Computed values

| crystal | space group | system | functional | remark | top optical phonon [cm⁻¹] |
|---|---|---|---|---|---|
| CuYGe | P63mc | - | HSE06 | without LO-TO splitting | 224 |
| Si2S3O | C2 | +3% biaxial strain in the (010) plane | HSE12s | without LO-TO splitting | 986 |